First-principles data

Q: What does r²SCAN give for the (011) surface of LaCuTeS (P21/c) (ending in Cu over Te, from the bulk band edges)?
A: The EA is 3.70 eV.

Q: What does r²SCAN give for a (010)-oriented surface of GaCaLiN2 (No. 14) (outermost layer LiN, subsurface CaGaN, from the bulk band edges)?
A: The EA is 0.55 eV.